Calculated properties

* ordered Hf0.5Zr0.5O2 (space group Pc), C substitutional on O (C_O), initially on an O site coordinated by 2 Hf + 2 Zr (mean bond 2.19 Å), after trapping an electron on an O site with 2 Hf + 2 Zr (mean bond 2.19 Å), magnetic moment 0 μB for q = +4 and 1 μB for q = +3, q = +3 in its metastable geometry: HSE (remark: it has rearranged away from the named sites; such values missed their lab check) E(q = +4, R_eq of q = +3) − E(q = +4, R_eq of q = +4) 1.32 eV, electron–phonon coupling strength (Huang–Rhys factor) in charge state +4, from the geometry of charge state +3 51, energy of the effective phonon mode at charge +4, 1D configuration coordinate for the +4/+3 transition 22 meV, energy of the effective phonon mode at charge +3, 1D configuration coordinate for the +4/+3 transition 21 meV
* alpha-quartz SiO2 (space group P3221), S on O's site next to S on O's site, in its lowest form at each charge: r²SCAN (remark: not checked against measurements) (2+/1+) CTL above the VBM 0.65 eV
* wurtzite gallium nitride (space group P63mc), complex formed by a Be substitutional on Ga and an As substitutional on N (Be_Ga–As_N), charge +1, Cs symmetry, local vibrational mode: the 4th highest of 7, in a phonon gap: r²SCAN (remark: the structure may be metastable in r2SCAN; the structure changed as it relaxed) fraction of the mode's kinetic energy on an N atom 1.70 Å from the defect's Be (larger fraction of 2 such atoms) 0.24, kinetic energy distribution (KED) fraction for the more weakly contributing of 2 N atoms located 1.70 Å from the defect Be 0.22, modal KE fraction (N neighbour, 1.71 Å from defect Be) 0.17, mode kinetic energy fraction on the defect Be 0.11
* rutile (titanium dioxide), Ni substitutional on Ti (Ni_Ti), M_tot = 2 μ_B at q = +2, M_tot = 1 μ_B at q = +1: DD-r²SCAN (remark: the same atoms are lower as another defect; the spin is unsure; one charge is never the lowest (negative U); depends on the cell's size; from an extrapolated curve; such barriers missed their lab check, and real ones can be far lower) classical electron-capture energy barrier from the crossing of the configuration-coordinate curves, initial charge +2 1.22 eV, E_b (Marcus), electron capture, q = +2 0.92 eV
* gaseous Ga(CH3O)3: ωB97X-D3(BJ) molecular dipole moment 0.00 D
* freestanding HfO2 membrane with (201) faces and 8 cation layers, derived from the antipolar orthorhombic Pbca polymorph, indices for (a, b, c) = (10.0, 5.2, 5.0) Å, 6 H2O(ads) per 74 Å² on each side: LDA on r²SCAN+rVV10 geometries (remark: not checked against measurements) total energy referenced to the bulk monoclinic (P21/c) crystal and isolated H2O molecules at T = 0 K -99.3 meV per cation, bulk energy of the parent phase with respect to monoclinic P21/c bulk 28.9 meV per cation
* gaseous Zr(NMe2)4, name: tetrakis(dimethylamido)zirconium (TDMAZ): binary-encounter-Bethe (BEB) theory on G0W0 levels//ωB97X-D3(BJ) (remark: not checked against measurements) electron-impact ionization rate constant (Maxwellian EEDF, T_e = 2 eV) 1.9e-15 m³/s, electron-impact ionization rate constant (Maxwellian EEDF, T_e = 3 eV) 1.2e-14 m³/s, electron-impact ionization rate constant (Maxwellian EEDF, T_e = 5 eV) 6.5e-14 m³/s, electron-impact ionization rate constant (Maxwellian EEDF, T_e = 10 eV) 3e-13 m³/s
* fcc Rh Σ3(112)[1-10] symmetric tilt GB with Ru solute, Rh-site substitution, solute areal density 5.65 nm⁻²: r²SCAN (remark: the solute's site lies off the boundary plane) nearest-neighbor Ru-Rh distance (shortest) 2.61 angstrom, minimum Ru-Ru distance 2.69 angstrom, Bader partial charge on the Ru solute 0.20 e, GB expansion along the plane normal, referenced to the clean GB -0.02 angstrom
* a-InGaO (In:Ga = 1:2), In atom (bonded to 6 O; to 5 O without the defect; 3.37 Å from the defect) at an O vacancy (charge +2; the missing O was bonded to 2 Ga; nearest metals Ga at 2.2 Å, Ga at 2.7 Å, Ga at 2.9 Å, In at 3.4 Å and In at 3.5 Å): r²SCAN (remark: such values missed their lab check, which had only other elements; a learned potential made the glass) ¹¹⁵In nuclear quadrupole coupling constant (C_Q) 225 MHz, quadrupolar asymmetry 0.77
* carbon (C) (space group Fd-3m), substitutional W impurity (W_C), charge +1, spin 1/2, about D2d symmetry, nucleus: C with 4 C at 1.53 to 1.56 Å, 2.97 Å from the atom with the most spin, mean of 4 alike: HSE smallest-magnitude principal component of the carbon-13 HFC tensor -0.45 MHz, intermediate-magnitude principal value of the ¹³C hyperfine tensor -2.12 MHz, ¹³C hyperfine principal value A_zz (largest in magnitude) -2.14 MHz, core-polarization contribution to the ¹³C isotropic hyperfine coupling constant 0.18 MHz
* wurtzite Al0.67Sc0.33N (0001) film on a Mo(110) bottom contact and under an Al(111) top contact, electrodes shorted, 8 cation planes thick, ordered alloy with zigzag chains of the rarer cation, bcc Mo and fcc Al strained to fit the film, abrupt single-domain model: PBEsol on r²SCAN+rVV10 geometries (remark: not checked against measurements; an electrode reconstructed; such voltages were far off in lab checks, mostly with the wrong sign) top-minus-bottom electron barrier asymmetry at D = 0, expressed as a voltage -0.19 V
* amorphous InGaZnO4 surface at a coverage of 6.9 OH per nm², surface O atom (bonded to Ga, and to W of the adsorbate; 0.5 Å below the adsorbate-free surface's top heavy atom) beside the adsorbed product of the step O-H* + O-W(NtBu)2(NMe2)* → (O)2W(NtBu)2* + HNMe2 (earlier: W(NtBu)2(NMe2)2 binds at O-H and loses NMe2 as HNMe2), areal coverage of 0.86 per square nanometer: r²SCAN+rVV10 (remark: one small patch, and a learned potential made the glass; the surface is metastable, as it has a lower form; the product may have lower forms) bonded O–Ga distance 1.84 angstrom, O–W bond length to the adsorbate 1.87 angstrom
* Ru(PF3)4 on I/Ru(0001) at an I precoverage of 2.5 atoms/nm², simulation cell of 1.59 nm² in the surface plane: RPBE//rev-vdW-DF2 (remark: the same calculation in rev-vdW-DF2 missed its lab check on clean surfaces; an adsorbed state may be short-lived; the layer has a lower arrangement that the search missed; the search may have missed a lower arrangement of the layer) formation energy relative to Ru(s), HF(g), PH3(g) and H2(g) -5.03 eV
* ordered AlSb0.75As0.25 (space group P-43m), Cl substitutional on As (Cl_As), chemically ordered alloy, elemental reservoirs (Δμ_i = 0 for all species): rev-vdW-DF2 with HSE06 band edges (remark: not checked against measurements) defect formation energy at mid-gap 0.87 eV, favored charge state for the Fermi level at the gap center 0.00 e
* bromellite (beryllium oxide), complex formed by H in an interstitial position and a B substitutional on Be (H_i–B_Be), charge 0, Cs symmetry, local vibrational mode: the highest of 3, mainly a stretch of B-H: r²SCAN harmonic vibrational frequency 3007 1/cm, wavenumber ν̃ in the harmonic approximation for ²H on the defect's H site 2192 1/cm, harmonic wavenumber ν̃ after ¹¹B → ¹⁰B isotope substitution of the defect boron atom 3015 1/cm
* reaction Al(CH3CH(CH2)CH3)(Cp)* → Al(Cp)* + CH3CH(CH2)CH3* on Al-terminated γ-TiAl(110): rev-vdW-DF2 (remark: this method missed its lab check; no saddle, as the path falls straight to the products) energy barrier of the proposed pathway from the adsorbed reactant 0.15 eV
* otherwise bare Si(001)(2×1) capped by a single Ge layer, band of the antisymmetric Ge-Si stretch of SiH bonded to two Ge and Si (mixed with the motion of the slab's own bonds; one mode per cell) at the reacting site after the step SiH2* → SiH* + H* (bridging neighbouring atoms of two dimers in one row (Ge and Ge)), lateral cell size 2.4 nm²: r²SCAN+rVV10 (remark: the product may have lower forms) ⟨d⟩ of the stretching bonds 2.396 angstrom, longitudinal Cartesian force constant between the bonded atoms 6.6 eV/Å², contribution of the assigned motion to the band 69 %
* P21/c HfO2 with 6.25% of the cations replaced by Mg and 6.25% by W, zero stress, one Hf28Mg2W2O64 special quasirandom structure (SQS): HSE (remark: not checked against measurements) pseudocubic short-axis length 5.110 angstrom, b_pc (a_pc ≤ b_pc ≤ c_pc) 5.149 angstrom, longest edge of the pseudocubic cell 5.291 angstrom
* Ru at the Rh(111)/TaN(0001) coincidence interface with Ta-terminated WC-type TaN, solute at the most open of the Rh sites, 1.00 nm² of interface per solute, matching 16:13 surface unit cells, rotated 13.9°, TaN at 1.5% and 1.5% strain: r²SCAN (remark: not checked against measurements; an idealized interface, with no sites tried inside the TaN) segregation energy ΔE_seg from a bulk Rh substitutional site (negative if bound) 0.25 eV
* molybdenum (Mo) (space group Im-3m), Pd replacing Mo at a ⟨100⟩ dislocation of edge character, b = ⟨100⟩, line direction ⟨011⟩, slip plane (011), defect spacing of 8.9 Å along the line: GGA-PBEsol (remark: the same calculation in r2SCAN missed its lab check in other metals) defect–dislocation binding energy, positive for attraction 1.28 eV
* amorphous oxide with a metal composition of In:Ga:Zn = 2:1:3, Zn atom (bonded to 4 O; 3.68 Å from the defect) at an O vacancy (charge +2; the missing O was bonded to 2 Ga and 2 Zn; nearest metals Ga at 2.1 Å, Zn at 2.2 Å, Zn at 2.4 Å, Ga at 2.4 Å and Zn at 3.2 Å): r²SCAN (remark: such values missed their lab check; a learned potential made the glass) ⁶⁷Zn NQCC (C_Q) 16.3 MHz, quadrupolar asymmetry 0.35
* reaction 2 Ru(Me-amd)2(CO)2(g) + 3/2 Si2H6(g) → Ru2Si3(s) + 4 CH3NCCH2(g) + 4 HCN(g) + 4 CO(g) + 21/2 H2(g), Me-amd: N,N'-dimethylacetamidinate: optB88-vdW//rev-vdW-DF2 (remark: this method missed its lab check, putting depositions too far uphill) electronic contribution to the reaction energy 14.35 eV, Δ_rG at 200 °C, p_i = 1 bar for every gas -0.46 eV, Δ_rG at 300 °C, p_i = 1 bar for every gas -3.05 eV, Δ_rG at 400 °C, p_i = 1 bar for every gas -5.66 eV
* a-InGaO (In:Ga = 1:5), O atom (bonded to 1 In and 2 Ga at 1.83 to 2.07 Å), defect-free quenched configuration #6: r²SCAN (remark: such values missed their lab check; a learned potential made the glass) ¹⁷O QCC (C_Q) 4.57 MHz, quadrupolar asymmetry 0.35
* GaP (space group F-43m), recoiling Ga atom, bonded to 4 P, 144-atom cell at 0 K, kicked about 3° off [111], 3° from pointing at a bonded neighbour, on a line that passes 0.1 Å from the P atom 2.4 Å ahead: r²SCAN molecular dynamics (remark: not checked against measurements) stored defect energy after relaxation (14.3 eV PKA) 7.16 eV
* ZrO2:Ba (6.25 cat%) in the monoclinic P21/c phase with compensating V_O on 3.12% of sites, polar-phase (001) in-plane lattice, ε_∥ = -2%, this phase in its lowest-energy epitaxial orientation, single quasirandom Zr30Ba2O62 supercell: HSE06 on r²SCAN+rVV10 geometries (remark: not checked against measurements) ΔE vs. polar Pca21 film -23.4 meV per formula unit
* amorphous oxide with a metal composition of In:Ga:Zn = 2:3:1, O atom (bonded to 3 In; 2.97 Å from the defect) at an O vacancy holding one H (charge -1; as H on metal; the missing O was bonded to 2 In, 1 Ga and 1 Zn; nearest metals In at 1.7 Å, Zn at 2.2 Å, Ga at 2.3 Å, In at 3.1 Å and Ga at 3.4 Å): HSE06 on r²SCAN geometries (remark: such values missed their lab check; a learned potential made the glass; it may ionize in a larger cell; metals trap two of the electrons, and in HSE06 such forms are almost never as stable as charge +1) ¹⁷O QCC (C_Q) 4.90 MHz
* overall reaction W(C6H6)2 (g) → W (s) + 2 C6H6 (g): optB88-vdW//rev-vdW-DF2 (remark: this method missed its lab check, putting depositions too far uphill) electronic contribution to the reaction energy -2.61 eV, Δ_rG at 200 °C, p_i = 1 bar for every gas -3.34 eV, Δ_rG at 300 °C, p_i = 1 bar for every gas -3.49 eV, Δ_rG at 400 °C, p_i = 1 bar for every gas -3.65 eV
* alpha-aluminum oxide (space group R-3c), complex formed by a Ge substitutional on Al and a Ge substitutional on Al (Ge_Al–Ge_Al), lowest-energy configuration for each charge state: HSE (remark: the pair may not be bound; not checked against measurements) ΔE^f (q = -2, E_F = E_v, hydrostatic, ΔV/V_0 = -1.5%) 603 meV, ΔE^f (q = -2, E_F = E_v, hydrostatic, ΔV/V_0 = +1.5%) -596 meV, change in defect formation energy at -2% biaxial strain in the (001) plane for charge state -2, with the Fermi level at the VBM 1520 meV, change in defect formation energy at +2% biaxial strain in the (001) plane for charge state -2, with the Fermi level at the VBM -1914 meV, strain-induced shift in formation energy for the lowest-energy defect orientation, uniaxial stress along [100], -1% strain, q = -2, E_F = E_VBM 241 meV, strain-induced shift in formation energy for the lowest-energy defect orientation, uniaxial stress along [100], +1% strain, q = -2, E_F = E_VBM -376 meV
* aqueous [Y(C2H4NO2)2(H2O)4]⁺, dodecahedral, singlet, ligand bound by 2 amine N and 2 carboxyl O; ligand, in any protonation state: glycinate: B3LYP-D4/C-PCM with no outer waters maximum harmonic frequency ω_max 3841 1/cm
* hydroxylated rutile SnO2(110) (4.7 terminal OH nm⁻², 4.7 bridging OH nm⁻²), reaction O-ZnEt* + H2O → O-Zn(OH)* + C2H6 (co-reactant's ligand exchange; following O-H* + ZnEt2 → O-ZnEt* + C2H6; the grafted Zn is bonded to one O and one OH of the surface), 1.29 nm² slab cell: transition-state theory on RPBE//r²SCAN+rVV10 (remark: r2SCAN+rVV10 missed its lab check on barriers; a lower path may exist; sensitive to the slab's thickness) log10 of the rate constant in s⁻¹ from the adsorbed state at 300 °C 3.7, log10 of the rate constant in s⁻¹ from the adsorbed state at 400 °C 5.0
* (111) face of bare nickel, ordered monolayer of the phosphonic acid C11H26NO3P (R-PO(OH)2 → RPO3H* + ½ H2, R = 11-aminoundecyl), coverage 3.85 molecules nm⁻², 1 per surface cell: optB88-vdW on rev-vdW-DF2 geometries (remark: this kind of calculation missed its lab check; such changes were mostly too negative; noisy by about 0.05 eV) change in work function after coating (Δφ) -1.72 eV
* baddeleyite (zirconium dioxide), complex formed by a vacancy on the O sublattice and a Ti substitutional on Zr (V_O–Ti_Zr), charge +1, spin 1/2, on the O site with 3 Zr at a mean 2.09 Å, about C1 symmetry, nucleus: O with 1 Ti at 2.12 Å and 3 Zr at 2.14 to 2.25 Å, 2.12 Å from the atom with the most spin: r²SCAN on HSE06 geometries oxygen-17 quadrupole coupling constant (QCC) 0.33 MHz, spin density integrated over the atom's Voronoi cell 0.016 electrons